DFT results

SiH<sub>4</sub>(ads) → SiH<sub>3</sub>(ads) + H(ads) on Si-terminated tetragonal MoSi<sub>2</sub>(112), C<sub>6</sub>H<sub>6</sub>-precovered at 1.8 nm⁻², cell cross-section 1.65 nm^2 by rev-vdW-DF2 (remark: not checked against measurements; an adsorbed state may be short-lived) → ΔE<sub>r</sub> (each adsorbed species calculated separately) -0.65 eV
added sulfur atom in amorphous Ti<sub>37</sub>Al<sub>27</sub>C<sub>36</sub>, in one cell, at the highest saddle of the easiest endless path, with nearby atoms Al 2.23, Al 2.33, Al 2.36, Ti 2.39, Ti 2.66 Å away, without zero-point energy by RPBE on rescaled r2SCAN geometries (remark: not checked against measurements; for H in metallic glasses such barriers are mostly above the measured ones; a learned potential made the glass) → permeability activation energy E<sub>Φ</sub> per atom referenced to ³S<sub>2</sub>(g) 0.40 eV